Computed values

| compound | symmetry | case | method | result | expt. |
|---|---|---|---|---|---|
| intermetallic MgRhGa | P4/nmm | - | DFT-PBEsol | density ρ 6.34 g/cm^3; density of states at the Fermi level 0.25 per eV per atom | - |
| cesium manganese bromide Cs<sub>3</sub>MnBr<sub>5</sub> | I4/mcm | - | r2SCAN+rVV10 | density ρ 4.10 g/cm^3; decomposition energy ΔE<sub>d</sub> (compound minus competing phases) 9 meV per atom; cohesion energy 3.26 eV/atom | density = 3.95 g/cm³ (Cs3CoCl5 type, X-ray density, X-ray powder diffraction) |
| intermetallic KCo<sub>2</sub>In<sub>9</sub> | P6/mmm | - | DFT-r2SCAN | density ρ 7.04 g/cm^3; decomposition energy ΔE<sub>d</sub> (compound minus competing phases) -1 meV per atom; cohesion energy 2.77 eV/atom; density of states at the Fermi level 0.22 per eV per atom | - |
| CsCO | I4/mmm | - | DFT-r2SCAN | density ρ 4.14 g/cm^3; decomposition energy ΔE<sub>d</sub> (compound minus competing phases) 338 meV per atom; cohesion energy 4.65 eV/atom | - |
| intermetallic Li<sub>3</sub>NiGa<sub>2</sub> | P3m1 | - | DFT-r2SCAN | density ρ 4.62 g/cm^3; decomposition energy ΔE<sub>d</sub> (compound minus competing phases) 43 meV per atom; cohesion energy 2.80 eV/atom; density of states at the Fermi level 0.31 per eV per atom | - |
| vanadium technetium chloride VTcCl<sub>6</sub> | P-1 | - | r2SCAN+U+rVV10 | density ρ 3.26 g/cm^3 | - |
| P<sub>2</sub>O<sub>2</sub>F<sub>4</sub> | Cc | - | r2SCAN+D4 | density ρ 2.31 g/cm^3 | - |
| 1144-type Fe<sub>4</sub>SrCsAs<sub>4</sub> | - | - | DFT-r2SCAN | density ρ 5.59 g/cm^3; decomposition energy ΔE<sub>d</sub> (compound minus competing phases) 8 meV per atom; cohesion energy 3.76 eV/atom; density of states at the Fermi level 0.57 per eV per atom | - |
| lanthanum cobalt silver antimonide La<sub>2</sub>CoAgSb<sub>4</sub> | P4/nmm | - | DFT-r2SCAN | density ρ 7.50 g/cm^3; decomposition energy ΔE<sub>d</sub> (compound minus competing phases) 45 meV per atom; cohesion energy 3.99 eV/atom; density of states at the Fermi level 0.36 per eV per atom | - |
| lithium vanadium selenide LiVSe<sub>2</sub> | P-3m1 | - | r2SCAN+rVV10 | density ρ 4.90 g/cm^3; decomposition energy ΔE<sub>d</sub> (compound minus competing phases) 0 meV per atom; cohesion energy 4.15 eV/atom; density of states at the Fermi level 0.18 per eV per atom | - |
| OsSbTe | P2<sub>1</sub>/c | - | DFT-r2SCAN | density ρ 10.76 g/cm^3; cohesion energy 4.45 eV/atom | density = 10.96 g/cm³ (arsenopyrite type, 298 K, X-ray density) |
| Gd3Mn3Cl | P-6m2 | - | DFT-PBE | density ρ 6.64 g/cm^3; decomposition energy ΔE<sub>d</sub> (compound minus competing phases) 46 meV per atom; cohesion energy 3.87 eV/atom; density of states at the Fermi level 0.64 per eV per atom | - |
| ZrBH | R-3m | - | DFT-PBE | density ρ 5.88 g/cm^3; decomposition energy ΔE<sub>d</sub> (compound minus competing phases) 9 meV per atom; cohesion energy 5.69 eV/atom; density of states at the Fermi level 0.13 per eV per atom | - |
| HfP<sub>2</sub>S<sub>6</sub> | Fdd2 | - | r2SCAN+rVV10 | density ρ 3.06 g/cm^3; decomposition energy ΔE<sub>d</sub> (compound minus competing phases) -20 meV per atom; cohesion energy 4.36 eV/atom | - |
| nickel beryllium boride Ni<sub>2</sub>BeB<sub>2</sub> | Cmmm | - | DFT-PBE | density ρ 6.01 g/cm^3; decomposition energy ΔE<sub>d</sub> (compound minus competing phases) 78 meV per atom; cohesion energy 5.36 eV/atom; density of states at the Fermi level 0.30 per eV per atom | - |
| cesium barium niobium sulfide CsBaNb<sub>2</sub>S<sub>6</sub> | Cm | - | DFT-PBEsol | density ρ 4.48 g/cm^3; density of states at the Fermi level 0.06 per eV per atom | - |
| CoB<sub>2</sub>O<sub>3</sub>F<sub>2</sub> | R32 | - | r2SCAN+U+rVV10 | density ρ 3.67 g/cm^3; decomposition energy ΔE<sub>d</sub> (compound minus competing phases) 152 meV per atom | - |
| intermetallic SrRhCu<sub>4</sub> | Cmmm | - | DFT-r2SCAN | density ρ 7.79 g/cm^3; decomposition energy ΔE<sub>d</sub> (compound minus competing phases) -43 meV per atom; cohesion energy 3.95 eV/atom; density of states at the Fermi level 0.30 per eV per atom | - |
| scandium cobalt silicide ScCoSi<sub>2</sub> | R-3m | - | DFT-r2SCAN | density ρ 4.57 g/cm^3; decomposition energy ΔE<sub>d</sub> (compound minus competing phases) 73 meV per atom; cohesion energy 5.17 eV/atom; density of states at the Fermi level 0.38 per eV per atom | - |
| gadolinium copper oxide Gd<sub>2</sub>CuO<sub>4</sub> | I4/mmm | - | DFT-r2SCAN | density ρ 8.22 g/cm^3; decomposition energy ΔE<sub>d</sub> (compound minus competing phases) -1 meV per atom; cohesion energy 6.20 eV/atom | - |
| BaSr3P2Br2 | Cm | - | DFT-r2SCAN | density ρ 3.87 g/cm^3; cohesion energy 3.93 eV/atom | - |
| cesium cobalt oxide CsCoO<sub>2</sub> | I-42d | - | r2SCAN+U | density ρ 5.20 g/cm^3 | - |
| Cr<sub>2</sub>Cu<sub>2</sub>B<sub>2</sub>O<sub>11</sub> | C2/m | - | DFT-PBE | density ρ 2.77 g/cm^3; decomposition energy ΔE<sub>d</sub> (compound minus competing phases) 68 meV per atom; cohesion energy 5.23 eV/atom | - |
| iron molybdenum chloride FeMoCl<sub>6</sub> | R3 | - | r2SCAN+U+rVV10 | density ρ 3.42 g/cm^3; decomposition energy ΔE<sub>d</sub> (compound minus competing phases) 55 meV per atom | - |
| D022-ordered Ni<sub>3</sub>Cr | - | - | DFT-r2SCAN | density ρ 8.68 g/cm^3; decomposition energy ΔE<sub>d</sub> (compound minus competing phases) 21 meV per atom; cohesion energy 4.34 eV/atom; density of states at the Fermi level 1.15 per eV per atom | - |
| potassium erbium telluride KErTe<sub>2</sub> | R-3m | - | DFT-PBE | density ρ 5.39 g/cm^3 | - |
| Rh2CdPb2 | P4/mbm | - | DFT-r2SCAN | density ρ 12.31 g/cm^3; cohesion energy 3.58 eV/atom; density of states at the Fermi level 0.53 per eV per atom | - |
| radium dysprosium oxide Ra<sub>3</sub>Dy<sub>4</sub>O<sub>9</sub> | P-62c | spin-restricted | DFT-r2SCAN | density ρ 8.50 g/cm^3 | - |
| intermetallic Ta<sub>2</sub>CoBe<sub>3</sub> | P6<sub>3</sub>/mmc | - | DFT-r2SCAN | density ρ 10.61 g/cm^3; cohesion energy 5.57 eV/atom; density of states at the Fermi level 0.56 per eV per atom | - |
| sodium oxide NaO<sub>3</sub> | Imm2 | - | r2SCAN+rVV10 | density ρ 2.33 g/cm^3; decomposition energy ΔE<sub>d</sub> (compound minus competing phases) 29 meV per atom; cohesion energy 3.08 eV/atom | - |
| intermetallic Ta<sub>2</sub>MnFe<sub>3</sub> | P6<sub>3</sub>/mmc | - | DFT-r2SCAN | density ρ 11.97 g/cm^3; decomposition energy ΔE<sub>d</sub> (compound minus competing phases) 26 meV per atom; cohesion energy 5.60 eV/atom; density of states at the Fermi level 0.76 per eV per atom | - |
| boehmite (AlO<sub>2</sub>H) | Cmc2<sub>1</sub> | - | r2SCAN+rVV10 | density ρ 3.15 g/cm^3; decomposition energy ΔE<sub>d</sub> (compound minus competing phases) 14 meV per atom; cohesion energy 5.48 eV/atom | AlO2H (diaspore, Pnma): density = 3.39 g/cm³ |